Computed values

N_O near the a-Al2O3/a-InGaZnO4 interface, a-Al2O3 side, 5.2 Å from interface 2, site with 3 Al nearest neighbors | HSE06 (remark: one site in one model; a nearby site is lower; a lower state of another sort isn't counted; includes a wider rearrangement of the stack; not converged with the cell's size; an unsure charge correction; this method missed its lab check; includes rebonding) | vertical level above valence band of amorphous InGaZnO4 (charge +5 to +4) 3.06 eV | relaxation energy after the vertical transition (charge +5 to +4) 1.70 eV | vertical level above valence band of amorphous InGaZnO4 (charge +4 to +5) -0.07 eV | relaxation energy after the vertical transition (charge +4 to +5) 1.43 eV | mass-weighted displacement ΔQ between the charge states (+5/+4) 6.8 amu^½ Å
N_O near the a-SiO2/a-InGaZnO4 interface, a-SiO2 side, 5.5 Å from interface 1, site with 2 Si nearest neighbors | HSE06 (remark: one site in one model; a metastable level; includes a wider rearrangement of the stack; not converged with the cell's size; an unsure charge correction; this method missed its lab check; includes rebonding) | vertical level above valence band of amorphous InGaZnO4 (charge +5 to +4) 1.84 eV | relaxation energy after the vertical transition (charge +5 to +4) 1.45 eV | mass-weighted displacement ΔQ between the charge states (+5/+4) 7.1 amu^½ Å